| Crystal | System | Method | Remark | Result |
|---|---|---|---|---|
| H(ads) on bare Ti(0001), atomic adsorption | coverage of 0.84 × 10¹⁴ cm⁻² | vdW-DF2 | - | minimum H-Ti distance between adsorbate H and surface Ti 2.01 Å |
| BMe3 adsorbed on bare anatase TiO2(101) | coverage 0.86 per nm², intact | r2SCAN+rVV10 | - | minimum H-Ti distance between adsorbate H and surface Ti 2.59 Å; largest adsorption-induced change in B-C bond length 0.010 Å |
| SiHMe3 adsorbed on bare TiN(100) | adsorbed without dissociation, 0.86/nm² | rev-vdW-DF2 | - | minimum H-Ti distance between adsorbate H and surface Ti 2.08 Å |
| SiH(NMe2)3 adsorbed on bare C54-TiSi2(001) | adsorbed without dissociation, 0.64/nm² | optB88-vdW | the thin slab distorts; the surface is metastable, as it has a lower form | minimum H-Ti distance between adsorbate H and surface Ti 2.03 Å |